cubic HfCu₂In (Fm3̄m); r2SCAN; enthalpy of formation -0.21 eV per atom
tetragonal CdSe (100) surface (P4₂/mnm), 11.1 Å thick film; r2SCAN+D3(BJ)-ATM+SOC (remark: doubtful: it includes the strain energy of another functional's geometry); E_surf 0.31 J/m²
monoclinic V₂OH₂F₂ (C2/c); PBEsol; electron effective mass 2.08 m0
tetragonal TiMoCo₆Al₄ (I4/mmm); PBEsol; DOS within ~0.4 eV of EF 0.677 states/eV per atom; enthalpy of mixing ΔH_mix from the P4/mmm end members MoCo₃Al₂ and TiCo₃Al₂ 32.16 meV atom⁻¹
AgIn2Ga9 (P4/mmm); r2SCAN+D3(BJ)-ATM; DOS within ~0.4 eV of EF 0.349 states/eV per atom
monoclinic Zn₄Hg₄SeSTe₆ (Cm); PET-OMAD-S (machine-learned potential); cell volume per atom 29.3 Å3/atom
rhombohedral Co₂NiCu₂ (R3̄m); PBEsol; DOS within ~0.2 eV of EF 0.868 states/eV per atom; spin polarization near EF -62.30 %; shear modulus (VRH average) 87.00 GPa; modulus of elasticity (Hill average) 228.3 GPa; second-order elastic constant C11 354.9 GPa; second-order elastic constant C12 152.6 GPa
monoclinic YO₂ (010) surface (C2/m), 5.6 Å thick film; r2SCAN; E_surf 1.53 J/m²